When rhombohedral Pb₈SeS₃Te₄ in R3̄m, No. 166 is calculated with MACE-MPA-0 (machine-learned potential), the Debye temperature Θ_D from the average sound velocity is 175.7 K. We ran MACE-MPA-0 (machine-learned potential) on W3TiSi2C6 in P31m and found that its Debye temperature Θ_D from the average sound velocity is 302.4 K. We ran MACE-MPA-0 (machine-learned potential) on orthorhombic In₂GaPAs₂ in Imm2, No. 44 and found that its Debye temperature Θ_D from the average sound velocity is 252.8 K. We ran PET-OMAD-S (machine-learned potential) on Pb4Se3S in Pm-3m and found that its Debye temperature Θ_D from the average sound velocity is 182.2 K. We ran DFT-PBE on rhombohedral KRbSn₂O₃ in R3̄m, No. 166 and found that its Debye temperature Θ_D from the average sound velocity is 246.9 K. We ran DFT-PBE on CaGeSi in R3m and found that its Debye temperature Θ_D from the average sound velocity is 410.5 K. We ran PET-MAD-S 1.6 (machine-learned potential) on tetragonal RbK₃Bi₈ in P4̄m2, No. 115 and found that its Debye temperature Θ_D from the average sound velocity is 121.4 K. We ran PET-MAD-S 1.6 (machine-learned potential) on monoclinic In₃GaSb₄ in Cm, No. 8 and found that its Debye temperature Θ_D from the average sound velocity is 206.0 K. When monoclinic InAlO₃ in Cm, No. 8 is calculated with SevenNet-l3i5 (machine-learned potential), the Debye temperature Θ_D from the average sound velocity is 379.3 K. We ran PW91 on zincblende SiGe in F4̄3m, No. 216 and found that its Debye temperature Θ_D from the average sound velocity is 449.6 K. When rhombohedral Ga₂AlInO₆ in R3, No. 146 is calculated with PBE+D3, the Debye temperature Θ_D from the average sound velocity is 590.2 K. When rhombohedral Lu₃GaO₆ in R3̄, No. 148 is calculated with DFT-PBEsol, the Debye temperature Θ_D from the average sound velocity is 394.6 K. We ran SevenNet-0 (machine-learned potential) on hexagonal RbSrAu₁₀ in P6/mmm, No. 191 and found that its Debye temperature Θ_D from the average sound velocity is 136.8 K. We ran DFT-PBEsol on monoclinic In₂Ga₃As₅ in C2, No. 5 (remark: doubtful) and found that its Debye temperature Θ_D from the average sound velocity is 271.4 K. When tetragonal SiGe₃ in P4̄m2, No. 115 is calculated with DFT-r2SCAN, the Debye temperature Θ_D from the average sound velocity is 420.2 K. When monoclinic Sn₂SiGe₃ in Cm, No. 8 is calculated with DFT-PBEsol (remark: doubtful), the Debye temperature Θ_D from the average sound velocity is 299.7 K. We ran SevenNet-l3i5 (machine-learned potential) on monoclinic CdAu₃P₆ in C2, No. 5 and found that its Debye temperature Θ_D from the average sound velocity is 161.3 K. We ran MACE-MPA-0 (machine-learned potential) on orthorhombic Ni₄HfZrSi₄ in Cmmm, No. 65 and found that its Debye temperature Θ_D from the average sound velocity is 452.3 K. We ran MACE-MPA-0 (machine-learned potential) on KTiZrSnO6 in Cm and found that its Debye temperature Θ_D from the average sound velocity is 289.2 K. We ran PET-OMAD-S (machine-learned potential) on rhombohedral Mg₈Te₃SSe₄ in R3̄m, No. 166 and found that its Debye temperature Θ_D from the average sound velocity is 342.9 K. We ran DFT-PBE on rhombohedral NaLiMgC₂O₆ in R3, No. 146 and found that its Debye temperature Θ_D from the average sound velocity is 524.2 K. When orthorhombic WTiO₄ in Pmn2₁, No. 31 is calculated with DFT-PBEsol, the Debye temperature Θ_D from the average sound velocity is 585.2 K. We ran DFT-PBE on cubic Cd₄Se₃S in Pm3̄m, No. 221 and found that its Debye temperature Θ_D from the average sound velocity is 248.4 K. When cubic Co₃Ir in Pm3̄m, No. 221 is calculated with DFT-r2SCAN (remark: doubtful), the Debye temperature Θ_D from the average sound velocity is 420.0 K.